First-principles data

Within r2SCAN, GdMg5 in F-43m is found to have a magnetic moment of 0.0 μB/atom.
manganese orthosilicate olivine was studied in r2SCAN, where its magnetic moment equals 0.0 μB/atom.
PbLa2S4 in I-42d was studied in r²SCAN+rVV10, where its magnetic moment equals 0.0 μB/atom.
cesium chlorate in R3m was studied in r²SCAN0, where its magnetic moment equals 0.0 μB/atom.
Within r²SCAN+rVV10, defect chalcopyrite ZnGa2S4 in I-4 is found to have a magnetic moment of 0.0 μB/atom.
Within r²SCAN+rVV10, LiSO3F in C2/m is found to have a magnetic moment of 0.0 μB/atom.
Within HSE06, SrHfTa2O8 in P2/c is found to have a magnetic moment of 0.0 μB/atom.
Within r2SCAN, CeTl in P4/mmm is found to have a magnetic moment of 0.0 μB/atom.
CrCl in Cmcm was studied in r²SCAN+U+rVV10, where its magnetic moment equals 0.0 μB/atom.
NASICON-type MnTi4(PO4)6 was studied in r²SCAN+U (remark: the magnetic order is undecided), where its magnetic moment equals 0.1 μB/atom.
cubic perovskite strontium lithium hydride was studied in r2SCAN, where its magnetic moment equals 0.0 μB/atom.
Sr2Pt3O8 in C2/m was studied in r2SCAN, where its magnetic moment equals 0.0 μB/atom.
Within r2SCAN, Ba2LaTaO6 in I4/m is found to have a magnetic moment of 0.0 μB/atom.
Within r²SCAN+U+rVV10, MnNbI4 in P2/m is found to have a magnetic moment of 0.0 μB/atom.
Within r²SCAN+U, Ni5MnO8 in C2/m is found to have a magnetic moment of 0.2 μB/atom.
RbMnF5 in C2/c was studied in r²SCAN+U, where its magnetic moment equals 0.0 μB/atom.
iron disilicide in Cmce was studied in r2SCAN, where its magnetic moment equals 0.0 μB/atom.
Tl2PbTeBr2 in P3m1 was studied in r2SCAN, where its magnetic moment equals 0.0 μB/atom.
Within PBE0, lithium orthosilicate in P-43n is found to have a magnetic moment of 0.0 μB/atom.
Within PBEsol, pyrochlore lutetium pyrogermanate in Fd-3m is found to have a magnetic moment of 0.0 μB/atom.
Within r2SCAN, LaOI in P4/nmm is found to have a magnetic moment of 0.0 μB/atom.
Within r2SCAN, Ca3SiN3 in R-3 is found to have a magnetic moment of 0.0 μB/atom.
K2MnF5 in C2/m was studied in r²SCAN+U+rVV10 (remark: the magnetic order is undecided), where its magnetic moment equals 0.5 μB/atom.
Cu2HgSnTe4 in I-42m was studied in r²SCAN+rVV10, where its magnetic moment equals 0.0 μB/atom.